Crystal	Symmetry	System	Theory	Remark	Result
HCN(ads) → CH(ads) + N(ads) on Si-terminated PtSi(011) (axes b < a < c)	-	-	optB88-vdW//rev-vdW-DF2	the same calculation in rev-vdW-DF2 missed its lab check; the surface itself rearranges; a much lower path may exist	activation energy from the adsorbed reactant 1.91 eV; transition-state energy referenced to the vapor-phase reactant 0.76 eV
Si at an Al site of the [-111] Σ7 (321) symmetric tilt grain boundary in NiAl with the CsCl structure	-	solute replacing Al at 1.1 Å from the GB plane, coverage of 1 atom per 0.92 nm²	r²SCAN	not checked against measurements	energy of the segregated solute minus that of the solute on a substitutional site in bulk NiAl -0.05 eV
Ru(10-11)-adsorbed SiHN(C(CH3)(NCH3))(CH3)	-	-	optB88-vdW//rev-vdW-DF2	the same calculation in rev-vdW-DF2 missed its lab check; some starts fell apart, so it may be short-lived	formation energy relative to CH4(g), NH3(g), SiH4(g) and H2(g) 0.30 eV
gas-phase reaction Ti(NMe2)3(O2CH) → Ti(NMe2)3 + O2CH	-	-	a collision-limit estimate on r2SCAN-D4//PBE0-D3(BJ)	not checked against measurements	log10 k_∞ (s⁻¹), upper bound, 200 °C -31.8; log10 k_∞ (s⁻¹), upper bound, 300 °C -22.9; log10 k_∞ (s⁻¹), upper bound, 400 °C -16.6
proton bound to O at the 180° domain wall on (100) in tetragonal BaTiO3	-	a and b constrained to SrTiO3 substrate values, total defect charge q = +1, defect at x, y, z = (0.5, 0, 0.5) in the non-polar parent phase cell, one per 65 Å² of wall area, no bowing or kinks during wall motion	HSE06 on r2SCAN+rVV10 geometries	not checked against measurements; the path didn't fully converge; uncorrected for its images' field, which can attract the wall; may not be converged with the cell's length	easier-direction activation barrier for a domain-wall step across the defect 0.409 eV; E_a for the wall step through the defect, harder direction 0.409 eV; maximum cumulative energy rise as the domain wall passes the defect, easier direction 0.424 eV; overall energy barrier for the domain wall to pass the defect, harder direction 0.424 eV
4H-SiC	P63mc	interstitial Fe, net spin 2 μB at charge 0 and 1 μB at charge -1	r²SCAN	this method missed its lab check	(0/-1) acceptor level above the valence band 2.01 eV; (0/-1) acceptor level below the conduction band 0.59 eV
short-circuited Pt(001)/BaTiO3(001)/Pt(001) capacitor with a tetragonal P4mm film	-	9 cation planes thick, ending in TiO2, fcc Pt strained to fit the film, abrupt single-domain model, polarity named as it started, at the interface that the polarization points toward	r2SCAN+rVV10	not checked against measurements; the film lost most of its polarization as it relaxed	film–electrode spacing, measured from the outermost cations to the first electrode plane 2.07 angstrom; out-of-plane buckling of the electrode's atomic layer adjacent to the film 0.00 angstrom; net Bader charge on the half of the electrode adjacent to the interface -0.02 e/nm²; average net charge on the film's outermost oxygen atoms from Bader analysis -1.15 e; signed distance from the film's outermost cation plane to its outermost oxygen atom (outward positive) -0.06 angstrom
SiO2/Si(001) stack (structure 3)	-	Si atom (bonded to 1 H at 1.48 Å, 1 O at 1.75 Å and 2 Si at 2.29 to 2.33 Å; bonded to the added H; 1.8 Å into the Si from the interface) at a regular Si-Si bond with added H (charge +1; 1.1 Å into the Si from the interface) in a stack	HSE	one small model of the interface; the named bond stays whole, and another breaks	ground-state Si partial charge from intrinsic atomic orbitals 0.43 e
substitutional N at the O site in a-InGaZnO with In:Ga:Zn = 5:1:3	-	O site with bonds of 1.92 Å to Ga, 2.14 Å to Zn, and 2.26 and 2.28 Å to In before substitution	HISS	a learned potential made the glass; not checked against measurements, and a related check on crystals missed; a single hole may be bound too weakly; one site in one model	effective correlation energy U_eff -1.34 eV
low-density amorphous InGaZnO4 (4.75 g/cm³)	-	O atom (of a hydroxyl; neighbours Ga at 1.81 Å (which has 4 O), Zn at 1.96 Å (4 O); H at 1.034 Å; 1.03 Å from the defect) at interstitial H (charge +1; as a hydroxyl; nearest metals Ga at 2.2 Å, Zn at 2.3 Å, Zn at 2.4 Å, In at 3.1 Å and Ga at 3.1 Å), broadening width 1 eV, energies corrected to reproduce the experimental peak in ZnO	r2SCAN with half a core hole	such values missed their lab check; a learned potential made the glass; includes a lasting rearrangement of the glass	O K-edge absorption threshold (taken at a cross-section of 0.25 Mb) 533.48 eV; centre of gravity of the oxygen K-edge X-ray absorption spectrum over 528–548 eV 540.39 eV; position of the 1st of 3 absorption peaks at the O K edge 537.6 eV; O K-edge XAS peak position (peak 2 of 3) 540.1 eV; O K-edge XAS peak energy E_peak (3rd of 3) 542.6 eV
an isolated pair of neutral Rh and Ba atoms	-	lowest electronic state found, relative to the separate atoms	scalar-relativistic r2SCAN	not checked against measurements	interaction energy ΔE_int at 0.8 Å 678.0 eV; interaction energy ΔE_int at 0.9 Å 427.4 eV; interaction energy ΔE_int at 1 Å 265.5 eV; interaction energy ΔE_int at 1.1 Å 163.6 eV; interaction energy ΔE_int at 1.2 Å 100.2 eV; interaction energy ΔE_int at 1.3 Å 60.80 eV
Si44N62H26 supercell representing amorphous SiN:H with 20 at% H	-	one CO molecule, static geometry at the minimum-energy site of one simulation cell, centre 2.91 Å from the closest atom of the guest-free glass, closest contact C···H = 2.39 Å	r2SCAN+rVV10	the glass is a bond-switching model; for the intact gas, which may also react with the glass	q_Bader(molecule) -0.02 e; internuclear distance of the molecule's bond 1.139 angstrom; maximum atomic displacement of the glass 0.08 angstrom; deformation energy of the glass 0.01 eV
loss of F⁻ from gaseous SiF2(NiPr2)⁻ to give SiF(NiPr2)	-	-	ωB97M-V//ωB97X-D3(BJ)	not checked against measurements	dissociation energy at 0 K 2.88 eV
single Sr atom on free-standing monolayer 1H-MoS2 with a V_MoS6 vacancy complex (one Mo and its six S neighbours missing)	-	-	r2SCAN+rVV10	this method missed its lab check; the empty opening is metastable	maximum binding energy over all sites, relative to the free atom (positive = bound) 5.69 eV; transition-state energy for penetration relative to the free atom -4.34 eV; adsorption energy at the most stable site relative to bulk Sr, negative if more stable than the bulk -3.71 eV; energy change on moving one Sr atom from the bulk to the transition state for crossing the sheet -2.36 eV; energy at the most stable site relative to an adatom on the pristine sheet -3.96 eV; transition-state energy of through-layer migration, adatom on the pristine layer as reference -2.61 eV
an isolated pair of neutral Se and Re atoms	-	lowest electronic state found, spin-unrestricted	scalar-relativistic ωB97M-V	unlike r2SCAN's	net unpaired electron count at an internuclear distance of 2 Å 3
interstitial O in a non-crystalline In-Ga-Zn mixed oxide (In:Ga:Zn = 2:3:1 by moles of metal)	-	-1 charge state, O coordinated by two Ga (1.89, 2.07 Å) and one In (2.10 Å)	r²SCAN	a learned potential made the glass; a lower form of another sort isn't counted	QTAIM charge of that O atom -1.02 e
diffusion of the Si self-interstitial in bulk CoSi2	-	-	RPBE+D4	the same calculation in r2SCAN missed its lab check; the defect's lowest form includes an antisite, and might come apart	activation energy for migration 2.98 eV
α-CaF2	-	F vacancy defect, charge +1, atom: Ca with 7 F at 2.25 to 2.31 Å, 2.5 Å from the defect	HSE06 ΔSCF on r2SCAN geometries	such values missed their lab check, which had only other elements	Ca 2p core-level binding energy shift from the defect-free crystal 0.44 eV
surface reaction SiF(ads) → F(ads) + Si(ads) on Si-terminated t-WSi2(112), t = tetragonal	-	-	harmonic transition-state theory on r2SCAN+rVV10//rev-vdW-DF2	the same calculation in rev-vdW-DF2 missed its lab check on barriers; the surface itself rearranges	log10 of the forward rate constant in s⁻¹ at 200 °C 3.0; log10 of the forward rate constant in s⁻¹ at 300 °C 4.8; log10 of the forward rate constant in s⁻¹ at 400 °C 6.0; lg(k_rev/s⁻¹) at 300 °C, site-normalised, unit coverages -0.8
iodine–barium neutral-atom pair in isolation	-	energies in the center-of-mass system, collision at zero impact parameter, lowest state found	scalar-relativistic LDA	not checked against measurements	minimum approach distance at an energy of 1000 eV 0.749 angstrom; minimum approach distance at an energy of 3000 eV 0.537 angstrom
NbAl3	I4/mmm	randomly distributed Nb vacancies, tetragonal D022, Nb-site defect fraction 12%, equivalent to 3.1 in every 100 lattice sites	GGA-PBEsol	-	density of states at the Fermi level 0.19 states/(eV atom)
electron-impact cracking of ZrCl4(NH3) gas to ZrCl3(NH3)⁺ + Cl + 2e⁻	-	-	r2SCAN-D4//ωB97X-D3(BJ)	not checked against measurements	thermochemical threshold at 0 K 10.98 eV
an isolated pair of neutral Sc and La atoms	-	lowest electronic state found, spin-unrestricted	scalar-relativistic r2SCAN	-	net unpaired electron count at an internuclear distance of 1.4 Å 4; net unpaired electron count at an internuclear distance of 1.5 Å 4; net unpaired electron count at an internuclear distance of 1.6 Å 4; net unpaired electron count at an internuclear distance of 1.8 Å 4; net unpaired electron count at an internuclear distance of 2 Å 0.00; net unpaired electron count at an internuclear distance of 2.2 Å 0.00
B-doped layered hexagonal AlN (4.17% of cation sites, layers held flat)	-	epitaxial constraint: wurtzite-phase (0001), biaxial strain -3%, single quasirandom configuration, Al46B2N48	DFT-LDA	not checked against measurements	energy relative to the wz film 646.9 meV per formula unit